Computed values

With PBEsol+DMFT, we obtain for orthorhombic TiRuNiZn (No. 47) a largest long-lived d-shell local moment in the paramagnetic state of 0.088 μ_B, a largest instantaneous d-shell magnetic moment of 1.592 μ_B and a QP mass enhancement of 1.169. Calculations on Ti2ZnAl (P4/mmm) with PBEsol+DMFT yield a largest long-lived d-shell local moment in the paramagnetic state of 0.358 μ_B, a largest instantaneous d-shell magnetic moment of 1.714 μ_B and a QP mass enhancement of 1.398. With PBEsol+DMFT, we obtain for Hf3ZrRh2 (P4mm) a largest long-lived d-shell local moment in the paramagnetic state of 0.087 μ_B, a largest instantaneous d-shell magnetic moment of 1.226 μ_B and a QP mass enhancement of 1.049. With PBEsol+DMFT, we obtain for hexagonal Ti6SeO5 (No. 189) a largest long-lived d-shell local moment in the paramagnetic state of 0.000 μ_B and a largest instantaneous d-shell magnetic moment of 1.486 μ_B. With PBEsol+DMFT, we obtain for tetragonal Sc2PdCu2 (No. 139) a largest long-lived d-shell local moment in the paramagnetic state of 0.015 μ_B, a largest instantaneous d-shell magnetic moment of 0.762 μ_B and a QP mass enhancement of 1.004. With PBEsol+DMFT, we obtain for Mo3As (Pm-3n) (on the lattice of Nb3As) a largest long-lived d-shell local moment in the paramagnetic state of 0.106 μ_B, a largest instantaneous d-shell magnetic moment of 1.786 μ_B and a QP mass enhancement of 1.124. Calculations on 2H-NbSe2 (No. 194) with PBEsol+DMFT yield a largest long-lived d-shell local moment in the paramagnetic state of 0.279 μ_B, a largest instantaneous d-shell magnetic moment of 1.714 μ_B and a QP mass enhancement of 1.209. With PBEsol+DMFT, we obtain for Ru3CoNi2 (Pmmm) (on the lattice of Fe3CoNi2) a largest long-lived d-shell local moment in the paramagnetic state of 0.391 μ_B, a largest instantaneous d-shell magnetic moment of 1.542 μ_B and a QP mass enhancement of 1.401. Calculations on hexagonal Fe3GaPb2 (No. 191) with PBEsol+DMFT yield a largest long-lived d-shell local moment in the paramagnetic state of 2.080 μ_B and a largest instantaneous d-shell magnetic moment of 2.505 μ_B. Calculations on tetragonal Sc4HfNbCo6 (No. 139) with PBEsol+DMFT yield a largest long-lived d-shell local moment in the paramagnetic state of 0.424 μ_B, a largest instantaneous d-shell magnetic moment of 1.755 μ_B and a QP mass enhancement of 1.687. Calculations on trigonal TiGe2O6 (No. 162) with PBEsol+DMFT yield a largest long-lived d-shell local moment in the paramagnetic state of 0.000 μ_B and a largest instantaneous d-shell magnetic moment of 1.131 μ_B. Calculations on cubic BaPdO3 (No. 221) with PBEsol+DMFT yield a largest long-lived d-shell local moment in the paramagnetic state of 0.049 μ_B, a largest instantaneous d-shell magnetic moment of 1.121 μ_B and a QP mass enhancement of 1.070. Calculations on Ti2AuC MAX phase with PBEsol+DMFT yield a largest long-lived d-shell local moment in the paramagnetic state of 0.100 μ_B, a largest instantaneous d-shell magnetic moment of 1.551 μ_B and a QP mass enhancement of 1.110. Calculations on half-Heusler ZrRhBi with PBEsol+DMFT yield a largest long-lived d-shell local moment in the paramagnetic state of 0.033 μ_B and a largest instantaneous d-shell magnetic moment of 1.162 μ_B. With PBEsol+DMFT, we obtain for orthorhombic MnPd3O6 (No. 65) a largest long-lived d-shell local moment in the paramagnetic state of 4.780 μ_B and a largest instantaneous d-shell magnetic moment of 4.803 μ_B. Calculations on C49 TiSi2 (No. 63) with PBEsol+DMFT yield a largest long-lived d-shell local moment in the paramagnetic state of 0.036 μ_B, a largest instantaneous d-shell magnetic moment of 1.633 μ_B and a QP mass enhancement of 1.099. Calculations on TaMo (Cmmm) with PBEsol+DMFT yield a largest long-lived d-shell local moment in the paramagnetic state of 0.053 μ_B, a largest instantaneous d-shell magnetic moment of 1.742 μ_B and a QP mass enhancement of 1.046. Calculations on orthorhombic W2V2CN3 (No. 65) (on the lattice of Ti2V2CN3) with PBEsol+DMFT yield a largest long-lived d-shell local moment in the paramagnetic state of 0.455 μ_B, a largest instantaneous d-shell magnetic moment of 1.816 μ_B and a QP mass enhancement of 1.388. Calculations on trigonal Ta4Ti2C3 (No. 157) with PBEsol+DMFT yield a largest long-lived d-shell local moment in the paramagnetic state of 0.118 μ_B, a largest instantaneous d-shell magnetic moment of 1.537 μ_B and a QP mass enhancement of 1.042. With PBEsol+DMFT, we obtain for tetragonal V2Se (No. 129) a largest long-lived d-shell local moment in the paramagnetic state of 0.274 μ_B, a largest instantaneous d-shell magnetic moment of 1.903 μ_B and a QP mass enhancement of 1.299. Calculations on IrCo2Ga3 (P4/mmm) with PBEsol+DMFT yield a largest long-lived d-shell local moment in the paramagnetic state of 0.270 μ_B, a largest instantaneous d-shell magnetic moment of 1.383 μ_B and a QP mass enhancement of 1.527. With PBEsol+DMFT, we obtain for BaFe2SbAs (I4mm) a largest long-lived d-shell local moment in the paramagnetic state of 0.595 μ_B, a largest instantaneous d-shell magnetic moment of 1.877 μ_B and a QP mass enhancement of 1.736. Calculations on orthorhombic HfNb2CN2 (No. 71) with PBEsol+DMFT yield a largest long-lived d-shell local moment in the paramagnetic state of 0.071 μ_B, a largest instantaneous d-shell magnetic moment of 1.627 μ_B and a QP mass enhancement of 1.086. With PBEsol+DMFT, we obtain for IrNi5 (Cmmm) (-0.75% biaxial strain in the (010) plane) a largest long-lived d-shell local moment in the paramagnetic state of 0.226 μ_B, a largest instantaneous d-shell magnetic moment of 1.057 μ_B and a QP mass enhancement of 1.687. With PBEsol+DMFT, we obtain for tetragonal ScTiCu4Al2 (No. 123) a largest long-lived d-shell local moment in the paramagnetic state of 0.054 μ_B, a largest instantaneous d-shell magnetic moment of 1.645 μ_B and a QP mass enhancement of 1.063. With PBEsol+DMFT, we obtain for tetragonal CoRh2Au (No. 119) a largest long-lived d-shell local moment in the paramagnetic state of 1.581 μ_B, a largest instantaneous d-shell magnetic moment of 1.904 μ_B and a QP mass enhancement of 2.886. With PBEsol+DMFT, we obtain for tetragonal PdPt5Fe2 (No. 139) (remark: not the ground state) a largest long-lived d-shell local moment in the paramagnetic state of 2.925 μ_B and a largest instantaneous d-shell magnetic moment of 3.059 μ_B. With PBEsol+DMFT, we obtain for trigonal CsNaMoCl6 (No. 149) (-1.2% biaxial strain in the (0001) plane) a largest long-lived d-shell local moment in the paramagnetic state of 1.873 μ_B and a largest instantaneous d-shell magnetic moment of 2.264 μ_B. Calculations on monoclinic SrPdAuSiGe (No. 5) with PBEsol+DMFT yield a largest long-lived d-shell local moment in the paramagnetic state of 0.013 μ_B, a largest instantaneous d-shell magnetic moment of 0.674 μ_B and a QP mass enhancement of 1.006. Calculations on tetragonal IrPd2Zn (No. 139) with PBEsol+DMFT yield a largest long-lived d-shell local moment in the paramagnetic state of 0.040 μ_B, a largest instantaneous d-shell magnetic moment of 0.703 μ_B and a QP mass enhancement of 1.030. With PBEsol+DMFT, we obtain for hexagonal LaPdSn (No. 189) (+4.5% uniaxial strain along [11-20], other dimensions held) a largest long-lived d-shell local moment in the paramagnetic state of 0.000 μ_B, a largest instantaneous d-shell magnetic moment of 0.736 μ_B and a QP mass enhancement of 1.006. Calculations on TaNiSi (P-6m2) with PBEsol+DMFT yield a largest long-lived d-shell local moment in the paramagnetic state of 0.045 μ_B, a largest instantaneous d-shell magnetic moment of 1.003 μ_B and a QP mass enhancement of 1.100.